Computed values

| Crystal | Symmetry | System | Method | Remark | Result |
|---|---|---|---|---|---|
| TaNbWMo | - | (110)-cut slab, about 9 Å thick | optPBE-vdW | - | DOS near EF (about ±0.2 eV) 0.899 states/eV per atom |
| hexagonal Ba2LaAg6(10-10) | P6/mmm | 21.6 Å film | r²SCAN | doubtful | DOS near EF (about ±0.2 eV) 0.564 states/eV per atom |
| Sn2Si3C2Ge3 | I-4m2 | (100) surface, 7.5 Å film | HSE | - | DOS near EF (about ±0.2 eV) 0.181 states/eV per atom |
| orthorhombic MnNi5 | Cmmm | - | HSEsol | - | DOS near EF (about ±0.2 eV) 0.289 states/eV per atom; spin polarization near EF -17.60 %; maximum spin magnetic moment on a single atom 3.823 μ_B |
| tetragonal UPAs | P4/nmm | - | GGA-PBEsol | - | DOS near EF (about ±0.2 eV) 1.460 states/eV per atom; spin polarization near EF 68.52 %; maximum spin magnetic moment on a single atom 1.203 μ_B |
| rhombohedral MgY4Zn2Al(10-10) | R-3m | 4.4 Å film | r²SCAN | - | DOS near EF (about ±0.2 eV) 1.091 states/eV per atom |
| monoclinic Zr3W3N4(1 0 0) | C2 | 7.8 Å film | r²SCAN | - | DOS near EF (about ±0.2 eV) 0.422 states/eV per atom |
| TiRuRhZn | - | (110)-cut slab, about 8 Å thick | r²SCAN | - | DOS near EF (about ±0.2 eV) 0.565 states/eV per atom |